Calculated properties

Zr₅TiSn₂ (I4/mmm, tetragonal), shear strain of +4.5% between the [001] and [110] directions / DFT-PBEsol (remark: without LO-TO splitting) / top zone-centre optical mode: 213 cm⁻¹